First-principles data

Compound  Symmetry  System  Theory  Result
tetragonal ordered Hf₀.₈Ti₀.₂N  I4/m  (100) facet, outermost layer half a plane of TiN, subsurface HfN  r2SCAN  tensile surface stress averaged over directions 1.8 N/m
Mo₀.₀₆₂Al₀.₉₃₈N  P6₃mc  configurationally random alloy  r2SCAN  formation energy -1.49 eV/atom
Gd3CoNi  C2/m  (100) surface, ending in Ni over Gd  r2SCAN  surface energy 1.23 J/m2
orthorhombic BaSr₂TiO₅  Immm  (012) facet, outermost layer Sr, subsurface BaTiO₅  r2SCAN  filled surface states above valence top 0.56 eV; tensile surface stress averaged over directions 1.2 N/m